First-principles data

The (101) surface of LaPtZn3 (space group Cmcm) (Zn termination above LaPtZn) was studied in DFT-r2SCAN, where its surface energy equals 1.2 J/m2. The (100) surface of F11H2KTi2 (space group P-1) (2 F termination above F) was studied in DFT-r2SCAN, where its surface energy equals 0.1 J/m2. The (010) surface of Ag3O4 (space group P21/c) (O termination above Ag and O) was studied in DFT-r2SCAN, where its surface energy equals 1.0 J/m2. The (13-40) surface of AsO4Tl3 (space group P63) (half a layer of Tl2O2 termination above 2 Tl, AsO3, half a layer of Tl2O2 and 2 Tl) was studied in DFT-r2SCAN, where its surface energy equals 0.2 J/m2. Within DFT-r2SCAN, the (10-10) surface of C3GaTa4 (space group P63/mmc) (Ga (out of Ta2GaC2) termination above 2 Ta (out of Ta4C2), 2 C (out of Ta2GaC2), Ta2Ga (out of Ta2GaC2), Ta2C2 (out of Ta4C2), Ta2C2 (out of Ta2GaC2) and Ta2GaC2) is found to have a surface energy of 2.3 J/m2. Within r2SCAN+rVV10, the (-111) surface of AgBSe2 (space group P-1) (Ag termination above Se) is found to have a surface energy of 0.2 J/m2. The (100) surface of AsRuSb (space group Pmn21) (AsRuSb termination above AsRuSb) was studied in DFT-r2SCAN, where its surface energy equals 1.4 J/m2. Within DFT-r2SCAN, the (11-21) surface of Ga2Ir3Y (space group P6/mmm) (half a layer of Ir termination above YIr2Ga2) is found to have a surface energy of 1.7 J/m2. The (001) surface of Ag2F5Rh (space group Cmcm) (AgF2 termination above RhF) was studied in DFT-r2SCAN, where its surface energy equals 0.2 J/m2. The (001) surface of AlF3 (space group Cmcm) (ending in half a plane of F over F and Al) was studied in DFT-r2SCAN, where its surface energy equals 1.0 J/m2. The (10-11) surface of N3ScZr2 (space group P-3m1) (half a layer of N termination above Zr, N and Sc) was studied in DFT-r2SCAN, where its surface energy equals 2.0 J/m2. Within DFT-r2SCAN, the (100) surface of BaCuLaS3 (space group Pnma) (Ba termination above S, LaS, Cu and S) is found to have a surface energy of 0.8 J/m2. Within r2SCAN+rVV10, the (100) surface of SSn (space group P212121) (Sn termination above Sn and S) is found to have a surface energy of 0.4 J/m2. The (110) surface of GdMg3 (space group Fm-3m) (GdMg3 termination above GdMg3) was studied in DFT-r2SCAN, where its surface energy equals 0.9 J/m2. Within DFT-r2SCAN, the (101) surface of Lu2O5Ti (space group Pnma) (O termination above Ti, Lu, O, 2 O, O, O, Ti, Lu, LuO and O) is found to have a surface energy of 1.1 J/m2. The (114) surface of CoMn3 (space group I4/mmm) (CoMn3 termination above CoMn3) was studied in DFT-r2SCAN, where its surface energy equals 2.0 J/m2.